Simulation summary

[r2SCAN+rVV10] unsupported (101) nanosheet comprising 5 cationic layers of t-HfO2 (P42/nmc), indices for (a, b, c) = (3.6, 3.6, 5.2) Å, 3 H2O(ads) per 45 Å² on each side (remark: not checked against measurements; it may have no barrier to the lower form; only metastable): mean interplanar spacing of cation planes 1 and 2 over both film surfaces, indexed from each surface inwards = 3.025 Å, mean interplanar spacing of cation planes 2 and 3 over both film surfaces, indexed from each surface inwards = 2.968 Å
[r2SCAN+rVV10] a free-standing (001) film of 6 cation layers cut from monoclinic (P21/c) ZrO2, with 1 H2O taken up on each face per 27 Å² cell (remark: not checked against measurements): mean interplanar spacing of cation planes 1 and 2 over both film surfaces, indexed from each surface inwards = 2.637 Å, mean interplanar spacing of cation planes 2 and 3 over both film surfaces, indexed from each surface inwards = 2.628 Å, mean interplanar spacing of cation planes 3 and 4 over both film surfaces, indexed from each surface inwards = 2.631 Å
[r2SCAN+rVV10] a free-standing (101) film of 16 cation layers cut from polar orthorhombic (Pca21) Hf0.5Zr0.5O2, polar axis c, Hf and Zr in alternate planes, bare (remark: not checked against measurements; it may have no barrier to the lower form; only metastable): interlayer spacing between cation layers 1 and 2 (numbered from the positively polarized surface) = 1.348 Å, interlayer spacing between cation layers 2 and 3 (numbered from the positively polarized surface) = 2.060 Å, interlayer spacing between cation layers 3 and 4 (numbered from the positively polarized surface) = 1.719 Å, interlayer spacing between cation layers 4 and 5 (numbered from the positively polarized surface) = 1.850 Å, interlayer spacing between cation layers 5 and 6 (numbered from the positively polarized surface) = 1.832 Å, interlayer spacing between cation layers 6 and 7 (numbered from the positively polarized surface) = 1.834 Å